Compound; Symmetry; System; Theory; Remark; ⁵⁷Fe hyperfine coupling constant A1 (principal values A1, A2, A3 in order of increasing magnitude) [MHz]; Intermediate-magnitude eigenvalue of the iron-57 hyperfine A-tensor [MHz]; ⁵⁷Fe HFC tensor eigenvalue of greatest magnitude [MHz]; Core-electron contribution to the iron-57 contact hyperfine constant [MHz]
wurtzite GaN; P63mc; B on Ga's site next to Fe on Ga's site, charge -1, spin 2, about C1 symmetry, nucleus: Fe with 4 N at 2.04 to 2.08 Å, part of the defect and with the most spin; DFT-HSE06; "transition-metal guests' couplings missed their lab check; the orbital term is left out, and may be large"; -6.73; -11.4; -25.3; -29.6